Simulation summary

[HSE] (100)-oriented orthorhombic CoIn2 surface in No. 70, t_film = 7.7 Å (remark: doubtful: the cells may differ in a second way, such as a distortion that only some of them made, so their differences needn't come from the stated change): work function = 3.89 eV
[HSE] SnWMoS6, neutral S vacancy (V_S) (next to 1 Sn and 2 W) in a sheet, 27-atom supercell: ionization energy = 5.80 eV
[GGA-PBEsol] brownmillerite Ca2Al2O5, Pd incorporated on the Ca sublattice (Pd_Ca), 1 of 8 replaced: net spin moment of the cell = 2 μB, largest spin moment on one atom = 1.192 μB
[r²SCAN] RbSiH3 in P21/m: lattice constant a = 4.943 Å, lattice constant b = 5.514 Å, lattice constant c = 7.107 Å, density = 2.115 g/cm³, mean distance to the nearest neighbour = 1.819 Å, β of the conventional cell = 109.1 °
[r2SCAN+rVV10] hexagonal VNiGa in No. 194, neutral vanadium antisite on the Ga site, 36-atom supercell (remark: doubtful): density of states within about 0.4 eV of the Fermi level = 0.714 states/eV per atom, spin polarisation near the Fermi level = 9.39 %, net spin moment of the cell = 0.432 μB, largest spin moment on one atom = 1.621 μB
[r²SCAN] tetragonal Rh5NiAl4 in No. 123: volume = 13.1 Å³/atom
[r²SCAN] (10-10)-oriented trigonal In2AlN3 surface in No. 164, t_film = 10.9 Å: work function = 5.09 eV
[r²SCAN] (010)-oriented monoclinic RaS2 surface in No. 15, t_film = 7.2 Å (remark: doubtful: it includes the strain energy of another functional's geometry): surface energy = 0.64 J/m2
[r²SCAN] hexagonal ScHfPt4Al2 in No. 187, Zr incorporated on the Hf sublattice (Zr_Hf), 1 of 4 replaced: substitution energy = 0.01 eV
[r²SCAN] trigonal NbMo2CrC2 in No. 156 (remark: doubtful: the average over energy may be far from the value at the Fermi level itself, and can even change the other way): density of states within about 0.4 eV of the Fermi level = 0.552 states/eV per atom
[r²SCAN] tetragonal Rh2NiInC in No. 123: elastic constant C33 = 307.5 GPa, elastic constant C44 = 38.41 GPa, Poisson's ratio (Hill average) = 0.373, longitudinal speed of sound in a polycrystal = 5.505 km/s, transverse speed of sound in a polycrystal = 2.480 km/s, elastic Debye temperature = 355.0 K
[GGA-PBEsol] rhombohedral Al4HfZr2C6 in No. 160, neutral C vacancy (V_C) (site 4 of 6), 52-atom supercell: density of states within about 0.4 eV of the Fermi level = 0.188 states/eV per atom
[HISS] (001)-oriented monoclinic GaVO4 surface in No. 12, t_film = 6.2 Å: electron affinity = 3.99 eV
[LDA] Sc2ZrCoCu2Al3 in Amm2, (010) surface, 17.0 Å film: work function = 3.52 eV
[HSE] tetragonal ZrRu2Sn in No. 123, neutral Sn antisite on the Zr site (Sn_Zr), 32-site supercell, all Δμ = 0 relative to the elemental phases (remark: doubtful: it includes the strain energy of another functional's geometry): formation energy = 1.88 eV
[HISS] tetragonal MgCu2O4 in No. 141, neutral interstitial H (H_i), 28-atom supercell (remark: doubtful): calculated widest gap near the Fermi level = 1.427 eV